- MoOI on (110)-oriented tetragonal MoSi$_{2}$ with a mixed Mo/Si terminating layer: detailed balance with unit sticking on RPBE//rev-vdW-DF2 (remark: the same calculation in rev-vdW-DF2 missed its lab check on binding energies) log10 of the desorption rate constant in s⁻¹ (200 °C) -25.2, log10 of the desorption rate constant in s⁻¹ (300 °C) -17.5, log10 of the desorption rate constant in s⁻¹ (400 °C) -12.2
- α-cristobalite SiO2(101) with 4.9 single silanols per nm², reaction O-MoCl2(OH)2* + H2O → O-MoCl(OH)3* + HCl (co-reactant's ligand exchange; following O-H* + MoCl5 → O-MoCl4* + HCl and then O-MoCl4* + H2O → O-MoCl3(OH)* + HCl and then O-MoCl3(OH)* + H2O → O-MoCl2(OH)2* + HCl; the grafted Mo is bonded to one O of the surface), 1.63 nm² cell: HSE06-D3(BJ)//r2SCAN+rVV10 (remark: not checked against measurements; other bonds change too) reaction energy (from the separated reactants to the separated products) 0.28 eV, reaction energy (from the separated reactants to the adsorbed products, before desorption) -0.13 eV, desorption energy of the gaseous product 0.41 eV
- clean TiN(100), reaction SiMe3(NEt2) → SiMe3* + NEt2* (SiMe3(NEt2) = (diethylamino)trimethylsilane), in-plane cell area 1.16 nm²: r2SCAN+rVV10 Si-N distance at the transition state (a bond that the reaction breaks) 1.99 Å, lower bound on the transition state's imaginary frequency 127 cm-1
- ZnF(OH)⁻(g) → ZnF⁻(g) + OH(g): ωB97M-V//ωB97X-D3(BJ) (remark: not checked against measurements) dissociation energy at 0 K 2.66 eV
- bare amorphous Al$_{2}$O$_{3}$ surface, reaction Al* + CH3COOH(g) → Al(CH3COO)* + H* (on O) at a top Al atom (originally bonded to 3 O), 1.11 nm² slab cell: rev-vdW-DF2//r2SCAN+rVV10 (remark: not checked against measurements; one patch of a glass that a learned potential made) reaction energy of the ligand's uptake -2.56 eV
- MgO, $\mathrm{K_{Mg}}$ center: DD-RSH-CAM (remark: this method missed its lab check on levels) emission width at 300 K (electron capture at charge 0) 0.80 eV
- polarite (BiPd), structure optimized with r2SCAN, axes chosen so that c > a > b: r2SCAN + Boltzmann transport with a constant mean free path (remark: this method missed its lab check; the bands' parts of the mean Hall coefficient nearly cancel, so unequal scattering could change even its sign) ordinary weak-field Hall coefficient at 295 K (negative if electron-like) (field along a) 0.253 ×10⁻¹⁰ m³/C, ordinary weak-field Hall coefficient at 295 K (negative if electron-like) (field along b) 2.00 ×10⁻¹⁰ m³/C, ordinary weak-field Hall coefficient at 295 K (negative if electron-like) (field along c) 1.10 ×10⁻¹⁰ m³/C, ordinary weak-field Hall coefficient at 295 K (negative if electron-like) (averaged over directions) 1.12 ×10⁻¹⁰ m³/C
- amorphous 10:1:1 indium-gallium-zinc oxide, O atom (bonded to 4 In; to 3 In without the defect; 2.73 Å from the defect) at an O vacancy holding two H (charge 0; as two H on metals; the missing O was bonded to 3 In; nearest metals In at 1.7 Å, In at 2.3 Å, In at 2.3 Å, In at 3.1 Å and In at 3.6 Å): HSE06 on r2SCAN geometries (remark: such values missed their lab check; a learned potential made the glass) quadrupole coupling C_Q of ¹⁷O 1.97 MHz